Simulation summary

RhNi2La4 in Fdd2, #43 | r2SCAN meta-GGA | energy of the highest-frequency phonon mode: 17 meV
MoDyB4 in Pbam, #55, at a temperature of 600 K | r2SCAN meta-GGA | phonon thermal conductivity along the a axis: 12 W m-1 K-1 | lattice contribution to the b-axis thermal conductivity: 11 W m-1 K-1 | lattice thermal conductivity along the c axis: 15 W m-1 K-1
ZnHgSeS in R3m, #160, free holes | r²SCAN with spin–orbit coupling (remark: The undoped crystal's own electrons and holes change the coefficient by 10 μV/K or more up to 10¹⁸ per cm³ at 600 K and up to 10¹⁹ at 900 K, and the second set's often at heavier doping and lower temperature too. Those values hang on the gap, and on giving electrons and holes the same relaxation time. r2SCAN usually makes a gap too narrow. HSE06 gives these bands a gap of 1.18 eV) | thermopower S with 1e+18 carriers/cm³ at 300 K: 522 μV/K | thermopower S with 1e+19 carriers/cm³ at 300 K: 328 μV/K | thermopower S with 1e+20 carriers/cm³ at 300 K: 157 μV/K | thermopower S with 1e+21 carriers/cm³ at 300 K: 59 μV/K
Pt2NiSe6 in C2/m, #12 | r²SCAN with spin–orbit coupling (remark: The undoped crystal's own electrons and holes change the coefficient by 10 μV/K or more up to 10²⁰ per cm³ at 300 K, up to 10²⁰ at 600 K and up to 10²¹ at 900 K, and the second set's often at heavier doping and lower temperature too. Those values, of which some even have their sign reversed, hang on the overlap, and on giving electrons and holes the same relaxation time. r2SCAN can close a real gap. HSE06 gives these bands a gap of 0.11 eV) | intrinsic electrical conductivity in the most conductive direction divided by the relaxation time at 300 K: 15 ×10¹⁸ per Ω m s | intrinsic electrical conductivity in the most conductive direction divided by the relaxation time at 600 K: 21 ×10¹⁸ per Ω m s | intrinsic electrical conductivity in the most conductive direction divided by the relaxation time at 900 K: 26 ×10¹⁸ per Ω m s | electrical conductivity divided by relaxation time (undoped, second-best conducting axis, 300 K): 11 ×10¹⁸ per Ω m s | electrical conductivity divided by relaxation time (undoped, second-best conducting axis, 600 K): 18 ×10¹⁸ per Ω m s | electrical conductivity divided by relaxation time (undoped, second-best conducting axis, 900 K): 26 ×10¹⁸ per Ω m s
Ga4BaO7 in Pmn21, #31 | r2SCAN meta-GGA | root-mean-square displacement of Ba along one axis at 0 K: 0.045 angstrom | root-mean-square displacement of Ga along one axis at 0 K: 0.039 angstrom | root-mean-square displacement of O along one axis at 0 K: 0.061 angstrom
CaZn2F6 in C2/m, holes | r²SCAN with spin–orbit coupling | (S²σ/τ)_max at T = 300 K: 18 ×10¹⁰ W/(m K² s) | (S²σ/τ)_max at T = 600 K: 29 ×10¹⁰ W/(m K² s) | (S²σ/τ)_max at T = 900 K: 33 ×10¹⁰ W/(m K² s)
Ba2BiMnS5 in Cmc21, at 300 K | r²SCAN+rVV10 | median speed of heat-carrying phonons along the highest-κ direction: 1.5 km/s | κ-weighted median phonon lifetime for transport along the most conductive direction: 6.4 ps
K3B6O10Cl (KBOC) in R3m, #160 | r2SCAN meta-GGA (remark: signs depend on the cell's orientation) | piezoelectric modulus d15: -2.5 pC/N | piezoelectric modulus d22: -0.6 pC/N | piezoelectric modulus d31: -2.6 pC/N | piezoelectric modulus d33: 8.5 pC/N
NbO2 (niobium dioxide) in P-1, #2 | r2SCAN meta-GGA | vibrational free energy F_vib at T = 50 K: 68 meV per atom | vibrational free energy F_vib at T = 100 K: 67 meV per atom | vibrational free energy F_vib at T = 200 K: 59 meV per atom | vibrational free energy F_vib at T = 298 K: 44 meV per atom | vibrational free energy F_vib at T = 600 K: -38 meV per atom | vibrational free energy F_vib at T = 1000 K: -202 meV per atom
TaCl4 (tantalum tetrachloride) in C2/m, #12 | r²SCAN+rVV10 | vibrational free energy F_vib at T = 50 K: 35 meV per atom | vibrational free energy F_vib at T = 100 K: 31 meV per atom | vibrational free energy F_vib at T = 200 K: 13 meV per atom | vibrational free energy F_vib at T = 298 K: -16 meV per atom | vibrational free energy F_vib at T = 600 K: -146 meV per atom | vibrational free energy F_vib at T = 1000 K: -378 meV per atom
Ag2MnP2S6 in C2/c, at 300 K | r²SCAN+rVV10 | phonon thermal conductivity along the a axis: 1.5 W m-1 K-1 | lattice contribution to the b-axis thermal conductivity: 1.5 W m-1 K-1
IrRuSrO6 in P312, #149 | r2SCAN meta-GGA | mean atomic volume: 14 A^3/atom
B2CS in I-42d, #122 | r²SCAN with spin–orbit coupling | thermopower of the undoped material at 900 K assuming DOS-proportional scattering: -31 μV/K
CaSnH12P6O12 in R-3, #148 | r²SCAN+rVV10 and r²SCAN | electron Fröhlich coupling constant: 6.27 | hole polaron coupling constant (Froehlich alpha): 6.88 | mean longitudinal optical phonon energy: 49 meV
NiWP in P-62m, #189 | r2SCAN meta-GGA | total e–ph coupling constant: 0.92 | relative contribution of the three lowest phonon branches to λ: 25 % | SC transition temperature (Tc): 11 K | superconducting critical temperature Tc (anisotropic calculation): 12 K | critical temperature Tc estimated with McMillan's equation: 11 K | Tc (Allen-Dynes): 12 K
ZnKAs in P63/mmc, #194 | r²SCAN+rVV10 | calculated energy band gap: 0.9 eV